Computed values

| Formula | Space group | Case | Method | Remark | Result |
|---|---|---|---|---|---|
| PtCuBe2 | P4/mmm | - | r2SCAN meta-GGA | - | net moment 0.00 μB per atom |
| BaNb$_{2}$O$_{6}$ | P-3, No. 147 | - | HSE06 hybrid DFT | - | net moment 0.00 μB per atom |
| Rb$_{2}$Ir$_{2}$Pt$_{2}$GeSiAs$_{2}$ | C2, No. 5 | - | GGA-PBEsol | - | volume 22.3 Å³ per atom |
| Sc$_{2}$MgCu$_{2}$ | P4/mbm, No. 127 | - | r2SCAN meta-GGA | - | bulk modulus 79 GPa |
| Hf2Ta3CuC4N2 | R-3m | - | r2SCAN meta-GGA | - | energy of formation -0.84 eV per atom |
| WPN(01-13) | P3m1, No. 156 | - | r2SCAN meta-GGA | may be polar | surface energy 2.30 J/m² |
| Ni$_{7}$O$_{8}$(100) | Fm-3m, No. 225 | - | r2SCAN meta-GGA | may be polar | surface energy 1.20 J/m² |
| La5O4Se2F2 | R-3m | - | r2SCAN meta-GGA | - | energy of formation -3.55 eV per atom |
| WAs$_{2}$Te$_{2}$ | P3m1, No. 156 | - | r2SCAN+rVV10 | with spin-orbit coupling | energy above competing phases 36 meV/atom |
| HfSiPO$_{2}$N$_{3}$ | P2$_{1}$/c, No. 14 | ion: Cu, by: interstitial, directions: 1 | a search for hops corrected in HSE06 (with a learned potential, which alone relaxed some or all structures) | - | migration barrier for interstitial Cu along the easiest path, by HSE06 3.62 eV |
| Tm2Rh3Ge | R-3m | - | r2SCAN meta-GGA | - | shear modulus 60 GPa; Young's modulus 159 GPa |
| Ti$_{2}$OsO$_{6}$ | Pbcn, No. 60 | - | r2SCAN meta-GGA | - | volume 10.4 Å³ per atom |
| Ba$_{2}$Ca$_{3}$Si$_{2}$N$_{6}$ | P-1, No. 2 | - | r2SCAN meta-GGA | - | electronic permittivity by r2SCAN 5.12 |
| CuReO4 | Pnma | - | r2SCAN meta-GGA | - | volume 13.9 Å³ per atom |
| MgSc7In23TcS48 | #146 | - | r2SCANh | - | calculated band gap 2.05 eV |
| Ba$_{4}$PoS$_{3}$ | C2/m, No. 12 | - | r2SCAN+rVV10 | - | density 4.98 g/cm³; energy above competing phases 47 meV/atom; cohesive energy 4.82 eV/atom |